Co2NiSi6 in P-3m1 | r2SCAN | density of states within about 0.2 eV of the Fermi level: 0.213 states/eV per atom
MnFePtPd in Pmmm, No. 47 | PBE (remark: not the ground state) | density of states within about 0.2 eV of the Fermi level: 1.042 states/eV per atom | spin polarisation near the Fermi level: -59.35 % | largest spin moment on one atom: 3.685 μB
L11 CuNi in R-3m | revTPSS | density of states within about 0.2 eV of the Fermi level: 0.840 states/eV per atom | mean Fermi velocity: 3.542 10⁵ m/s
V6GaSn in Pm-3, No. 200, antiferromagnetic order between adjacent (111) planes | SCAN | density of states within about 0.2 eV of the Fermi level: 1.067 states/eV per atom | spin polarisation near the Fermi level: -39.74 % | largest spin moment on one atom: 0.370 μB
MoP in Pnma, No. 62 | r2SCAN | density of states within about 0.2 eV of the Fermi level: 0.461 states/eV per atom
Li2PbNAs in P4/mmm, No. 123, (001) biaxial strain, ε = +1% | WC | density of states within about 0.2 eV of the Fermi level: 0.596 states/eV per atom
VMoN2 in P-6m2, No. 187, (0001) biaxial strain, ε = +2% | PBE | density of states within about 0.2 eV of the Fermi level: 0.598 states/eV per atom | energy relative to the unstrained cell: 14.33 meV/atom | mean in-plane stress, positive in tension: 12.08 GPa
Co3NiSi4 in R3, No. 146, using the Co3PdSi4 cell parameters | LDA | density of states within about 0.2 eV of the Fermi level: 0.404 states/eV per atom
YGa3 in Pm-3m, No. 221 | PBEsol+SOC | density of states within about 0.2 eV of the Fermi level: 0.410 states/eV per atom
PdPtSi2 in Pmn21, No. 31 | rSCAN | density of states within about 0.2 eV of the Fermi level: 0.251 states/eV per atom
NiAs-type MoN, +0.5% uniaxial strain parallel to [0001] | PBEsol | density of states within about 0.2 eV of the Fermi level: 0.799 states/eV per atom | mean Fermi velocity: 3.655 10⁵ m/s | energy relative to the unstrained cell: 0.283 meV/atom | uniaxial stress, positive in tension: 2.143 GPa
La2Sc2Si3 in P-6m2, No. 187, 1.5 GPa | PBE | density of states within about 0.2 eV of the Fermi level: 1.212 states/eV per atom
MnFeNi2 in Pmmm, No. 47, -2.4% uniaxial strain parallel to [001] | PBE | density of states within about 0.2 eV of the Fermi level: 0.939 states/eV per atom | spin polarisation near the Fermi level: -33.10 % | largest spin moment on one atom: 3.242 μB | energy relative to the unstrained cell: 2.531 meV/atom | uniaxial stress, positive in tension: -2.099 GPa
L12 Fe3Ga | PBE | density of states within about 0.2 eV of the Fermi level: 0.496 states/eV per atom | mean Fermi velocity: 2.709 10⁵ m/s | spin polarisation near the Fermi level: -14.45 % | largest spin moment on one atom: 2.355 μB [observed: Fe3Ga (Fm-3m): ordered moment 1.5 μB (for Fe, 298 K, site A)]
MnVC2 in P-6m2, No. 187, -2% uniaxial strain parallel to [0001] | LDA | density of states within about 0.2 eV of the Fermi level: 0.406 states/eV per atom | mean Fermi velocity: 2.395 10⁵ m/s | energy relative to the unstrained cell: 7.934 meV/atom | uniaxial stress, positive in tension: -14.73 GPa
Na4PNF2 in P3m1, No. 156 | LAK | density of states within about 0.2 eV of the Fermi level: 0.190 states/eV per atom
antiperovskite MnFe3N, -1% uniaxial strain parallel to [110] | TPSS | density of states within about 0.2 eV of the Fermi level: 0.606 states/eV per atom | spin polarisation near the Fermi level: -42.67 % | largest spin moment on one atom: 3.639 μB
IrPd3Si4 in Pm, No. 6 | r2SCAN | density of states within about 0.2 eV of the Fermi level: 0.216 states/eV per atom
ZrTi4N5 in Immm, at 6 GPa | r2SCAN+rVV10 | density of states within about 0.2 eV of the Fermi level: 0.376 states/eV per atom
TaMo2S4TeSe, two-dimensional (2D) nanosheet | PW91 | density of states within about 0.2 eV of the Fermi level: 0.372 states/eV per atom
CoAuInBi in Pmn21, No. 31, +4.5% [001]/[010] shear strain | LDA | density of states within about 0.2 eV of the Fermi level: 0.629 states/eV per atom
HfNb2TiC4 in C2/m | PBE | density of states within about 0.2 eV of the Fermi level: 0.317 states/eV per atom
CoPtCu2 in Pmmm | r2SCAN | density of states within about 0.2 eV of the Fermi level: 0.631 states/eV per atom | mean Fermi velocity: 3.801 10⁵ m/s | spin polarisation near the Fermi level: -60.31 % | largest spin moment on one atom: 2.064 μB
SnPbGe2 in P-4m2, No. 115, +1.5% uniaxial strain parallel to [100] | PBE | density of states within about 0.2 eV of the Fermi level: 0.135 states/eV per atom | energy relative to the unstrained cell: 1.156 meV/atom | uniaxial stress, positive in tension: 0.869 GPa
WMoN2 in Pmm2, No. 25 | PBE+SOC | density of states within about 0.2 eV of the Fermi level: 0.510 states/eV per atom | mean Fermi velocity: 5.470 10⁵ m/s
rock-salt HgTe in Fm-3m, No. 225 | PBEsol | density of states within about 0.2 eV of the Fermi level: 0.564 states/eV per atom | mean Fermi velocity: 8.565 10⁵ m/s
ZrAl2 in P6/mmm, No. 191 | LDA | density of states within about 0.2 eV of the Fermi level: 0.380 states/eV per atom | mean Fermi velocity: 6.464 10⁵ m/s
ZrTi2N3 in P-3m1, No. 164, +1.5% [0001] uniaxial strain, lateral dimensions fixed | PBE | density of states within about 0.2 eV of the Fermi level: 0.386 states/eV per atom | energy relative to the unstrained cell: 3.184 meV/atom | uniaxial stress, positive in tension: 6.495 GPa
FePd in C2/m, No. 12 | PBE | density of states within about 0.2 eV of the Fermi level: 0.690 states/eV per atom | mean Fermi velocity: 3.725 10⁵ m/s | spin polarisation near the Fermi level: -61.38 % | largest spin moment on one atom: 2.940 μB [observed: FePd (P4/mmm): ordered moment 2.9 μB (for Fe, neutron diffraction)]
Ti6GaSb in P-6m2, No. 187, 2.5 GPa | r2SCAN | density of states within about 0.2 eV of the Fermi level: 0.920 states/eV per atom
Cu5S4Se in R3m, No. 160 | LDA | density of states within about 0.2 eV of the Fermi level: 0.828 states/eV per atom
theta-TaN in P-6m2, at 3 GPa | WC | density of states within about 0.2 eV of the Fermi level: 0.035 states/eV per atom